compound & case & functional & remark & result \\
\hline
extra Ca atom in amorphous phosphosilicate with eight Si per P & defect charge +1, energetically preferred site of each cell, arithmetic mean over cells & r2SCAN meta-GGA & this method missed its lab check; the glass is a bond-switching model; charge or spin leaves the guest in some cells & shortest interatomic distance from Ca 2.25 Å \\
SiH3SiH2SiH2 adsorbed on Si-terminated NbSi2(10-12) precovered with 9.1 Cl per nm² & 1.53 nm² cell & optB88-vdW//rev-vdW-DF2 & the same calculation in rev-vdW-DF2 missed its lab check on clean surfaces; the surface itself rearranges; the layer rearranges into a higher form than its reference, and a lower one may exist; the layer has a lower arrangement that the search missed; the search may have missed a lower arrangement of the layer; may include a further rebuilding of the surface & formation energy (reference species: SiH₄(g), H₂(g)) -0.92 eV \\
substitutional C at the O site with added H near the interface between amorphous Al₂O₃ and bixbyite In₂O₃(001) & depth into In₂O₃ (bixbyite) from interface 1: 2.5 Å & HISS & one site in one model; includes a wider rearrangement of the stack; not checked against measurements & energy released on binding a free H atom, with the defect in charge state +2 both before and after 1.20 eV; energy released on binding a free H atom with the Fermi level at the bottom of the conduction band of bixbyite In₂O₃ 2.62 eV \\
zinc blende GaAs & Se_As-N_As complex, charge +1, Cs symmetry, local vibrational mode: the 3rd highest of 3 & r2SCAN meta-GGA & - & proportion of the vibrational mode's kinetic energy localised on the nitrogen of the defect 0.94; angular deviation from ⟨111⟩ of the motion of the nitrogen atom in the defect 5 deg \\